Computed values

GGA-PBEsol predicts that tetragonal Ba3Ca [P4/mmm, No. 123] (constrained to the Ba3Sr lattice) has a calculated electronic band gap of 0.00 eV.
GGA-PBEsol gives Ga2AlP2Sb [P3m1] a calculated electronic band gap of 0.00 eV.
OFR2 predicts that rhombohedral C5Si3W2 [R3m, No. 160] has a calculated electronic band gap of 0.00 eV.
r²SCAN-L predicts that B2 CoGa [Pm-3m, No. 221] (under biaxial strain of +3% in the (111) plane, other dimensions fixed) has a calculated electronic band gap of 0.00 eV.
HISS gives orthorhombic InLa6Sn3 [Pmm2, No. 25] (remark: doubtful: it relaxed to a cell whose proportions differ from the given one's by over 8%) a calculated electronic band gap of 0.00 eV.
HSE predicts that rhombohedral AlO3Sc [R-3, No. 148] has a calculated electronic band gap of 6.37 eV.
HSE predicts that monoclinic Mg4N6NbTa [C2, No. 5] has a calculated electronic band gap of 2.51 eV.
HSE gives Cd3HgS2Te2 [P3m1] a calculated electronic band gap of 0.52 eV.
GGA-PBEsol predicts that triclinic Ga4S5Se3 [P1, No. 1] (under biaxial strain of +2.4% in the (001) plane, other dimensions fixed) has a calculated electronic band gap of 0.85 eV.
r²SCANh gives InO4V-V a calculated electronic band gap of 2.78 eV.
GGA-PBEsol gives rhombohedral Ag3K2NaSb2 [R-3m, No. 166] a calculated electronic band gap of 0.93 eV.
PBEsol+DMFT gives FeIn [Cmmm] a calculated electronic band gap of 0.00 eV.
GGA-PBEsol predicts that orthorhombic Mg5Pd3YZn3 [Imm2, No. 44] has a calculated electronic band gap of 0.00 eV.
r²SCAN+rVV10 predicts that hexagonal AuSnSr [P63/mmc, No. 194] has a calculated electronic band gap of 0.00 eV.
HSE predicts that tetragonal Al3Au4 [I4/mmm, No. 139] (shear strain of +5.4% between the [110] and [001] directions) has a calculated electronic band gap of 0.00 eV.
MS2 predicts that cubic AlBe4Ir [F-43m, No. 216] has a calculated electronic band gap of 0.80 eV.
AM05 predicts that monoclinic B3InN4 [Cm, No. 8] (under biaxial strain of +1% in the (001) plane, other dimensions fixed) has a calculated electronic band gap of 0.66 eV.
HSE12s gives tetragonal In2N7Sc2Y3 [I4/mmm, No. 139] a calculated electronic band gap of 1.45 eV.
HSE gives Sc4GeO8 [C2/m] (on the lattice of Ga4GeO8) a calculated electronic band gap of 5.44 eV.
PBEsol+D3(BJ) predicts that tetragonal Cd2GeSb4Si [I-4, No. 82] (at p = 3 GPa) (remark: doubtful: the gap is so narrow that the bands may be crossed or inverted) has a calculated electronic band gap of 0.05 eV.
r²SCAN+SOC predicts that rhombohedral Br6CsW [R-3m, No. 166] ((0001)-plane biaxial strain: +4.5%) has a calculated electronic band gap of 0.00 eV.
r²SCAN gives Ta2O5 [Cmmm] (+3.6% shear strain between [100] and [010]) a calculated electronic band gap of 2.74 eV. Measurements on unstrained Ta2O5 (phase not stated) find a band gap of 4.0 eV.
HSE predicts that cubic La3OSn [Pm-3m, No. 221] ((001)-plane biaxial strain: -1.6%) has a calculated electronic band gap of 0.00 eV.
HSE predicts that YZrO2 [P4/mmm] has a calculated electronic band gap of 0.00 eV.